N on C's site near the interface of SiO2 on 4H-SiC(11-20), 2.4 Å into the 4H-SiC from interface 1
functional: TASK
remark: one site in one model; the same calculation in HSE06 missed its lab check
(+1/0) charge transition level above the VBM of 4H-SiC: 1.08 eV
(0/-1) charge transition level above the VBM of 4H-SiC: 1.62 eV